| Crystal | Space group | Case | Method | Remark | Result |
|---|---|---|---|---|---|
| gaseous AuMe3⁻ | - | doublet, anion of: trimethylgold | ωB97X-D3(BJ) | - | zero-point energy 2.832 eV |
| short-circuited Pt/BaTiO3/Pt heterostructure (tetragonal P4mm film, all layers (001)-oriented) | - | 17 cation planes thick, ending in TiO2, fcc Pt strained to fit the film, abrupt single-domain model | r²SCAN+rVV10 | this method missed its lab check; carriers spilled into the film in r2SCAN+rVV10, so barriers and fields reflect a pinned band edge, not the interface; includes any change in the interface's bonding | change in the electron barrier on polarization switching (pointing away from the electrode minus toward it) 0.61 eV; change in the electron barrier on polarization switching (pointing away from the electrode minus toward it, scaled to a thick film) 0.83 eV; effective screening length 0.107 Å |
| the reaction CH3NCH* → CH3N* + CH* on Si-terminated NbSi2(10-12) | - | - | harmonic transition-state theory on r²SCAN+rVV10//rev-vdW-DF2 | the same calculation in rev-vdW-DF2 missed its lab check on barriers | log10 of the forward rate constant in s⁻¹ (200 °C) 6.8; log10 of the forward rate constant in s⁻¹ (300 °C) 7.9; log10 of the forward rate constant in s⁻¹ (400 °C) 8.8; log10 of the backward rate constant in s⁻¹ (300 °C, per site at unit coverages) -3.2 |
| GaN | - | phosphorus at the nitrogen position (PN), charge +1, spin 1/2, about C1 symmetry, nucleus: Ga with 4 N at 1.92 to 1.97 Å, 4.98 Å from the atom with the most spin | PBEsol on HSE06 geometries | - | quadrupole coupling eQVzz/h of ⁶⁹Ga 8.92 MHz; net spin on the atom (in its Voronoi cell) 0.004 electrons |
| amorphous Si3N4 with surface densities of 4.3 NH2 and 4.3 NH per nm² | - | reaction N-H* + SiH2(NEt2)2 → N-SiH2(NEt2)* + HNEt2 (SiH2(NEt2)2 = bis(diethylamino)silane), 2.33 nm² periodic slab model | r²SCAN+rVV10 | its edge-sharing tetrahedra may be unusually reactive; one patch of a glass that a learned potential made; the slab has a lower form | length of the new Si-N bond in the product 1.70 Å |
| SrTiO3 perovskite containing 1 titanium vacancy and 2 oxygen vacancies per 4 formula units | - | most stable configuration found, fully relaxed, monoclinic Cm, pseudocubic a ≤ b ≤ c | DFT-LDA | not checked against measurements | lattice constant a 3.783 Å; lattice constant b 3.818 Å; lattice constant c 3.978 Å; volume per formula unit 57.34 Å³; mean bond angle at the anions that join octahedra 166.1 degrees; largest deviation of a cell angle from 90° 3.7 degrees |
| underdense amorphous InGaZnO4 of density 4.75 g/cm³ | - | O atom (bonded to 2 Ga and 1 Zn; to 1 In, 1 Ga and 1 Zn without the defect; 2.14 Å from the defect) at an O vacancy (charge +2; the missing O was bonded to 2 In, 1 Ga and 1 Zn; nearest metals Ga at 2.1 Å, In at 2.2 Å, In at 2.7 Å, Zn at 2.9 Å and Ga at 3.1 Å) | HSE06 on r²SCAN geometries | such values missed their lab check; a learned potential made the glass; includes a lasting rearrangement of the glass | quadrupole coupling C_Q of ¹⁷O 4.75 MHz |
| Si0.5Ge0.5(100)-p(2×2) (clean, asymmetric-dimer model) | - | surface Ge atom (bonded to 3 Si, and to Si of the adsorbate; 0.4 Å below the adsorbate-free surface's top heavy atom) beside reacted SiMe2(NMe2)2 (split into C4H12NSi (on Ge and Si) and C2H6N (on Si)), adsorption density 0.82 nm⁻² | r²SCAN ΔSCF on r²SCAN+rVV10 geometries | its lab check passed, but had no case like this; one random arrangement of the alloy; a 3p hole stands in for the 3d one; other products may be lower | core-level Ge 3d5/2 binding energy (from the vacuum level of the adsorbate-free surface, calibrated to one measured line) 34.04 eV; core-level Ge 3d5/2 binding-energy shift (relative to the substrate's own line) 0.12 eV; initial-state part of the Ge 3d5/2 shift (relative to the substrate's own line) 0.04 eV; final-state (screening) part of the Ge 3d5/2 shift (relative to the substrate's own line) 0.08 eV |
| free pair of neutral iron and arsenic atoms | - | lowest electronic state found, relative to the separated-atom limit | scalar-relativistic r²SCAN | not checked against measurements | interaction energy (2 Å apart) -2.023 eV |
| a-InGaZnO (In:Ga:Zn = 3:1:2) | - | O atom (bonded to 3 In at 2.04 to 2.08 Å), pristine structure from quench run 3 | LAK on r²SCAN geometries | such values missed their lab check; a learned potential made the glass | quadrupole coupling C_Q of ¹⁷O 3.63 MHz |
| CCO on the (111) surface of rhodium precovered with 7.9 oxygen atoms per nm² | - | periodic surface cell of 1.01 square nanometres | r²SCAN+rVV10//rev-vdW-DF2 | the same calculation in rev-vdW-DF2 missed its lab check on clean surfaces; the layer rearranges into a higher form than its reference, and a lower one may exist; the search may have missed a lower arrangement of the layer; the slab's lower magnetic state isn't used | formation energy (against CH4(g), H2O(g) and H2(g)) 4.24 eV; change in adsorption energy from the clean surface (positive if weaker) 1.10 eV |
| SiMe2Cl2 adsorbed on Ru(0001), with a quarter layer of O in hcp hollows (2×2) | - | coverage 0.99 per nm², reacted: split into SiC2H6Cl (on O and Ru) and Cl (on Ru), 1 Si-Cl bond opened | rev-vdW-DF2 | not checked against measurements; other products may be lower | reactive adsorption energy from the gas (negative if exothermic) -1.96 eV |
| Al(CH3)F* dissociation into AlF* and CH3* on the Al/Co-terminated CoAl(110) surface | - | - | RPBE//rev-vdW-DF2 | - | activation barrier from the adsorbed reactant 0.37 eV |
| gaseous LaCl2Br | - | name: bromodichlorolanthanum | CCSD(T)//ωB97X-D3(BJ) | - | vertical ionization energy 10.64 eV |
| SiC | P63mc | P on Si's site at the C core of the basal 90° Shockley partial, 4H polytype, Burgers vector 1/3⟨1-100⟩, line along ⟨11-20⟩, glide plane (0001), core structure: glide set, with the double-period reconstruction, one defect per 12.3 Å of line | HSE06 on r²SCAN geometries | the same calculation in r2SCAN missed its lab check in Si | binding energy to the dislocation (positive if they attract, charge +1) 0.36 eV |
| Pb2ZrTiO6 | R3m | gallium at the lead position (GaPb), Wyckoff site 3a, coordination number 9 with O ligands, mean distance 2.77 Å, each chemical potential equal to the energy per atom of the pure element | HSE06 hybrid DFT | not checked against measurements | formation energy with Fermi level in mid gap 0.11 eV; most stable charge with Fermi level in mid gap 1 e; formation energy with Fermi level at valence band top (charge +1) -1.85 eV; formation energy with Fermi level at valence band top (charge -1) 2.96 eV |
| gaseous BCl2(OMe2) | - | name: dichloro(dimethyl ether)boron | ωB97M-V//ωB97X-D3(BJ) | not checked against measurements | adiabatic ionization energy 5.07 eV |
| Nb-segregated Mo(110)/Ru(0001) coincidence interface | - | minimum-energy site, one solute / 1.05 nm², 15:16 surface supercell match, θ = 24.7°, Ru strains 3% and 0.9% | r2SCAN meta-GGA | an idealized interface, with no sites tried inside the Ru | shortest Nb-Ru distance from the solute 2.59 Å; shortest Nb-Mo distance from the solute 2.74 Å; Bader charge of the Nb solute 0.88 e; Voronoi volume of the Nb solute 16.2 Å³ |
| InAs | - | titanium at the indium position (TiIn), N_defect = 1e20 cm^-3, charge state +1, free-carrier scattering omitted | PBEsol (partly with r²SCAN force constants) + T-matrix and Boltzmann transport | the same calculation in r2SCAN missed its lab check on dopants that give free carriers; the defect's scattering is probably a little low; the host's gap nearly or wholly closes in this functional | mean phonon-defect scattering rate from the force-constant change alone (0.5 THz) 0.22 ns⁻¹; mean phonon-defect scattering rate from the force-constant change alone (1 THz) 9.2 ns⁻¹; mean phonon-defect scattering rate from the force-constant change alone (1.5 THz) 49 ns⁻¹; mean phonon-defect scattering rate from the force-constant change alone (2 THz) 40 ns⁻¹ |
| HfCl4 on θ-TaN(0001) with a full NH layer in place of the next N layer | - | molecular adsorption, coverage 1.12 nm⁻² | rev-vdW-DF2 | an idealized termination | shortest bond from adsorbate Hf to surface N 2.29 Å |
| reaction Mo((CH3)3CN)N* → Mo((CH3)3CN)* + N* on Mo/N-terminated β-Mo2N(001) | - | - | r²SCAN+rVV10//rev-vdW-DF2 | this method puts whole depositions too far uphill; the program warned about an electronic state | reaction energy (each species adsorbed separately) 0.54 eV |
| amorphous HfO2 with 6.7 OH per 100 Å² of surface | - | reaction O-H* + Hf(NEtMe)4 → O-Hf(NEtMe)3* + HNEtMe (Hf(NEtMe)4 = tetrakis(ethylmethylamido)hafnium) at a full inhibitor layer of acetylacetone (enol) (bound by Hacac + OH* → C5H7O2* + H2O; 3.3 per nm²), 1.19 nm² periodic slab model | HSE06-D3(BJ)//r²SCAN+rVV10 | not checked against measurements; a surface atom is drawn up, over an unknown barrier; one patch of a glass that a learned potential made | reaction energy (from the separated reactants to the adsorbed products) 0.50 eV; reaction energy (from the separated reactants to the separated products) 0.64 eV |
| α-quartz SiO2(0001) with 9.7 geminal silanols per nm² | - | ordered monolayer of the silanetriol C2H8O3Si (O-H* + R-Si(OH)3 → O-Si(OH)2R* + H2O, R = ethyl), 3.25 molecules per nm², 2 per cell | rev-vdW-DF2 | the silanes aren't cross-linked | mean number of bonds to the surface 1 per molecule; mean bond length from the molecule's Si to the surface's O 1.66 Å |
| reaction Al(N(CH3)2)2(Cp)* → Al(N(CH3)2)2* + (Cp)* on Al-terminated RuAl(100) | - | - | rev-vdW-DF2 | this method puts whole depositions too far uphill | reaction energy (each species adsorbed separately) 0.14 eV |